{"formula": "Zr4VCN4", "sg": "P1", "case": "neutral Zr vacancy (site 1 of 4), 30-atom cell", "xc": "r2SCAN", "average DOS within approximately ±0.4 eV of the Fermi level [states/eV per atom]": 0.326}
{"formula": "SnAu2F8", "sg": "P-1", "xc": "HSE06+D3(BJ)", "calculated minimum direct band gap [eV]": 3.146}
{"formula": "CdInSbSe", "case": "(11-20) film, about 9 Å thick (on the ordered crystal's own axes), with Bi for the outermost Sb", "xc": "HISS+SOC", "calculated minimum direct band gap [eV]": 1.652}
{"formula": "Co2ZnSi", "case": "(110) film, thickness t ≈ 11 Å (ordered-cell indices), Fe substitution at the outermost Co sites", "xc": "PBEsol", "calculated Eg [eV]": 0.0}
{"formula": "PdPtGe", "sg": "P4/nmm", "case": "neutral O in an interstitial position (O(i)), 24-atom supercell", "xc": "MVS", "average DOS within approximately ±0.4 eV of the Fermi level [states/eV per atom]": 0.206}
{"formula": "Ag2HgGeSe3Te", "sg": "Cm", "case": "(0 1 0)-oriented surface, 8.4 Å slab", "xc": "MACE-MPA-0 (machine-learned potential)", "surface energy γ [J m-2]": 0.2}
{"formula": "A15 Ta3Sn", "case": "Sb at the Ta position (SbTa), 1-in-24 replacement", "xc": "r2SCAN", "a [Å]": 5.309, "mean dopant-site bond length (CN = 14) [Å]": 3.148, "relative change in volume per atom [%]": 0.915}
{"formula": "B7P4AsSb2", "sg": "Cm", "case": "neutral vacant B site (VB) (site 5 of 7), supercell size: 28 atoms, reference: pure elements", "xc": "PBEsol", "remark": "doubtful", "ΔEf [eV]": 1.6}
{"formula": "SnGe8Si3", "sg": "Cm", "case": "neutral vacant Ge site (VGe) (site 6 of 8), 24-atom supercell", "xc": "N12", "remark": "doubtful: a label or description may not fit the structure that was computed", "calculated energy gap between occupied and unoccupied states [eV]": 0.000}
{"formula": "InClBr2", "sg": "P1", "case": "I at the Cl position (ICl) (site 2 of 2), 1-in-8 replacement", "xc": "HSE06+D3(BJ)", "remark": "doubtful: it includes the strain energy of another functional's geometry", "substitutional energy [eV]": 0.6}
{"formula": "fcc Cu", "case": "substitutional In impurity (InCu), 1-in-27 replacement", "xc": "r2SCAN", "average DOS within approximately ±0.4 eV of the Fermi level [states/eV per atom]": 0.266}
{"formula": "TiPtSe4", "case": "Ta substituting for Ti in a sheet, 1 in 6", "xc": "HSE06", "calculated max. energy gap near EF [eV]": 1.084, "calculated energy gap between occupied and unoccupied states [eV]": 0.000}
{"formula": "Fe2CoNi3", "sg": "P-3m1", "case": "(10-10) surface, 4.3 Å film", "xc": "PBEsol", "electron work function [eV]": 4.7}
{"formula": "SrGe2P2", "sg": "R-3m", "case": "sheet, 2 layers", "xc": "r2SCAN+rVV10", "mean nearest-neighbour distance [Å]": 2.610, "vertical distance between the top and bottom atoms [Å]": 14.96, "mean spacing of neighbouring layers [Å]": 8.470}
{"formula": "La5Pd2Al", "sg": "Fmmm", "case": "Sn at the Al position (SnAl), 1-in-4 replacement", "xc": "HSE06", "substitutional energy [eV]": -1.3}
{"formula": "Hf2ZrCo", "sg": "Cmc21", "xc": "r2SCAN", "cell volume per atom [Å³/atom]": 19}